DFT results

- amorphous InGaZnO4, O atom (bonded to 2 In and 2 Zn; 3.82 Å from the defect) at interstitial H (charge +1; as a hydroxyl; nearest metals Zn at 2.4 Å, Zn at 2.5 Å, Zn at 2.6 Å, In at 2.7 Å and Zn at 2.9 Å): r²SCAN (remark: such values missed their lab check; a learned potential made the glass; includes a lasting rearrangement of the glass) ¹⁷O quadrupole coupling C_Q (eQV_zz/h) 2.00 MHz, η_Q 0.68
- diamond-cubic Ge [Fd-3m], Pd on Ge's site: r2SCAN with HSE06 band edges (remark: an unsure finite-size correction; such peaks were too low in GaN; this method missed its lab check on levels) E_em (radiative h⁺ capture, initial charge -1) 0.35 eV
- gaseous Ti(CH3O)Cl3: ωB97X-D3(BJ) molecular dipole moment 3.96 D
- gas-phase reaction S(OiPr)2 → S(OH)(OiPr) + propene: transition-state theory on CCSD(T)//PBE0-D3(BJ) (remark: not checked against measurements) log10 of the high-pressure-limit unimolecular rate constant k∞ in s⁻¹ at 200 °C -11.3, log10 of the high-pressure-limit unimolecular rate constant k∞ in s⁻¹ at 300 °C -6.9, log10 of the high-pressure-limit unimolecular rate constant k∞ in s⁻¹ at 400 °C -3.7
- bare TiN(100), surface Ti atom (bonded to 5 N, and to F of the adsorbate; 0.1 Å below the adsorbate-free surface's top heavy atom; one of 2 alike) beside intact adsorbed CF3COOH, coverage 0.86 per nm²: r2SCAN+rVV10 (remark: at best metastable, as a reacted form is lower) Ti-N bond length (min) 2.02 Å, longest Ti–N bond 2.25 Å, Ti–F bond length to the adsorbate 2.50 Å
- Ne–As pair (neutral atoms, isolated), lowest state found, E(AB) − E(A) − E(B): scalar-relativistic Hartree-Fock (remark: not checked against measurements) interatomic potential energy U(r) at r = 1.6 Å 5.804 eV, interatomic potential energy U(r) at r = 1.8 Å 3.853 eV, interatomic potential energy U(r) at r = 2 Å 2.215 eV, interatomic potential energy U(r) at r = 2.2 Å 1.251 eV, interatomic potential energy U(r) at r = 2.4 Å 0.698 eV, interatomic potential energy U(r) at r = 2.6 Å 0.385 eV
- silicon at the (11-21)[1-100] symmetric tilt grain boundary in hcp ruthenium, one solute per 0.84 nm² of boundary area: r²SCAN (remark: this method missed its lab check) E_seg at the most favorable segregation site, relative to a substitutional site in bulk Ru (negative if bound) -0.76 eV
- adsorbed Ir atom on the Si-terminated IrSi(011) surface (axes b < a < c): optB88-vdW//rev-vdW-DF2 (remark: the same calculation in rev-vdW-DF2 missed its lab check) ΔE_f (reference: Ir(s)) 1.10 eV
- reaction As(NH2)3(g) + e⁻ → As(NH2)2⁺(g) + NH2(g) + 2e⁻: CCSD(T)//ωB97X-D3(BJ) (remark: not checked against measurements) thermodynamic energy threshold E_thr at 0 K 9.39 eV
- antiparallel bilayer of H-MoTe2 sliding from AbA BaB to AbA CbC stacking, stacking listed bottom to top, anions in uppercase: r2SCAN+rVV10 lattice parameter fixed to that of the isolated monolayer 3.536 Å
- an adatom of Au on free-standing monolayer 1T-ZrSe2: HSE (remark: a charge is only barely stable; such values missed their lab check) acceptor ionization energy (0/-1) 1.17 eV, E_CBM - E(0/-1) 0.04 eV, charge-state transition energy E(0/-1) on the absolute vacuum scale -5.01 eV
- RuAl (ruthenium aluminide) [Pm-3m], Mo at the Al position, element-rich limits at μ_i = μ_i(pure element) or where a vacancy formation energy reaches zero, other compounds neglected: PBEsol on r2SCAN geometries (remark: not checked against measurements) solution energy of Mo under Ru-rich conditions, relative to bulk Mo -0.61 eV, solution energy of Mo under Al-rich conditions, relative to bulk Mo 0.64 eV
- orthorhombic copper germanium selenide, after r2SCAN structural relaxation, unit cell with a < c < b: r2SCAN+SOC (remark: it has a gap, or nearly one, in some functional, so may be no metal) ballistic conductance per unit area across the (001) plane 0.0509 ×10¹⁵ S/m², ballistic conductance per unit area across the (100) plane 0.0814 ×10¹⁵ S/m², ballistic conductance per unit area across the (010) plane 0.0314 ×10¹⁵ S/m², ballistic conductance per unit area across the (110) plane 0.0783 ×10¹⁵ S/m², ballistic conductance per unit area across the (101) plane 0.0748 ×10¹⁵ S/m², ballistic conductance per unit area across the (011) plane 0.0486 ×10¹⁵ S/m²
- the gas-phase reaction ZnH(NiPr2) → Zn + HNiPr2: PBE0-D3(BJ) absolute wavenumber of the transition state's imaginary normal mode 1090 cm^-1, R_TS(Zn-H) for bond breaking 1.636 Å, R_TS(Zn-N) for bond breaking 2.050 Å, d(N-H) of the forming bond in the transition state 1.803 Å
- beta-Si3N4 [P63/m], P on Si's site next to a vacancy of N, charge -1, spin 1/2, on the N site with 3 Si at a mean 1.74 Å, about C1 symmetry, nucleus: Si with 4 N at 1.73 to 1.74 Å, 3.14 Å from the atom with the most spin: DD-PBE0 on HSE06 geometries (remark: this charge is never the stable one) spin-up minus spin-down electron count in the atom's Voronoi cell 0.009 electrons
- bare α-Al2O3(0001), Cl atom (bonded to Al of the surface) of reacted HCl (split into Cl (on Al) and H (on O)), coverage 0.73 per nm²: r2SCAN on r2SCAN+rVV10 geometries (remark: other products may be lower) Cl Bader charge (ground state) -0.83 e, Bader charge of Cl with the core hole (hole charge included) 0.04 e, gain in QTAIM electron population of the adsorbate due to the core hole (exaggerates the charge transfer) 0.13
- zinc-blende boron phosphide [F-43m], H at the P position: DD-RSH-CAM minimum stable charge state -1 e
- amorphous In-Ga-Zn oxide (In:Ga:Zn = 2:2:1), O atom (bonded to 1 In, 2 Ga and 1 Zn at 1.88 to 2.28 Å), defect-free, quenched sample 3: r2SCAN with semicore states (remark: such values missed their lab check; a learned potential made the glass) ¹⁷O quadrupole coupling C_Q (eQV_zz/h) 3.04 MHz
- SiN(CH3)2(ads) on NiSi(111) with Ni/Si termination: rev-vdW-DF2 net Bader charge of the adsorbate -0.31 e, work function change upon adsorption at one adsorbate per 1.16 nm² -0.93 eV, highest harmonic vibrational frequency of the adsorbate 3023 cm^-1
- pristine Mo(110), reaction Hacac → acac* + H* (by O-H scission; Hacac = acetylacetone (enol)), A = 1.12 nm², P = 10 Pa: transition-state theory on r2SCAN+rVV10 (remark: this method missed its lab check on sticking probabilities; with estimated vibrations) log₁₀ of the Arrhenius prefactor for the surface reaction starting from the adsorbed state, in s⁻¹, at 250 °C 13.2, log10(k/s⁻¹) from the adsorbed state at 250 °C 7.1
- monoclinic hafnium oxide [P21/c], C at the O position adjacent to N at the O position, charge +2, spin 1/2, on the O site with 3 Hf at a mean 2.08 Å and the O site with 3 Hf at a mean 2.08 Å, about C1 symmetry, nucleus: Hf with 5 O at 2.05 to 2.15 Å, 1 N at 2.25 Å and 1 C at 2.27 Å, 2.27 Å from the atom with the most spin: r2SCAN on HSE06 geometries (remark: hardly checked against measurements for such a metal; the orbital term is left out, and may be large; the isotropic part lacks core polarization) isotropic component of the ¹⁷⁷Hf hyperfine tensor -14.5 MHz, axial hyperfine constant b of hafnium-177 with A∥ = a + 2b 14.6 MHz
- amorphous phase of In-Ga-Zn-O with 2:3:1 cation stoichiometry, Ga atom (with a share of the trapped electrons; neighbours O at 1.83, 1.88 and 1.94 Å; nearest metal Ga at 2.48 Å; 1.69 Å from the defect) at an O vacancy (charge 0; the missing O was bonded to 1 In and 2 Ga; nearest metals Ga at 1.4 Å, Ga at 1.7 Å, In at 2.3 Å, Ga at 3.5 Å and Zn at 3.6 Å): HSE06 ΔSCF on r2SCAN geometries (remark: not checked against measurements; a learned potential made the glass) ΔE_B(Ga 2p) with respect to the pristine-film Ga average -0.33 eV
- the gas-phase dissociative ionization e⁻ + SnF2(OH) → SnF2 + OH⁺ + 2 e⁻: B2GP-PLYP-D3(BJ)//ωB97X-D3(BJ) (remark: not checked against measurements) thermodynamic energy threshold E_thr at 0 K 14.44 eV
- a-SiO2 (4.1 OH/nm²), reaction [CHO2]* + HfCp(NMe2)3 → NMe2* + [CHO2]Hf(C5H5)(NMe2)2 (HfCp(NMe2)3 = (cyclopentadienyl)tris(dimethylamido)hafnium) at a full inhibitor layer of HCOOH (bound by HCOOH + OH* → CHO2* + H2O; 4.1 per nm²), less one molecule per cell,, 1.45 nm² of surface per supercell: optB88-vdW//r2SCAN+rVV10 (remark: not checked against measurements; from a constrained structure, not a true saddle; one patch of a glass that a learned potential made; the slab has a lower form) apparent barrier (transition state vs. separated reactants) -0.53 eV, ΔE‡ (from the adsorbed state) 0.76 eV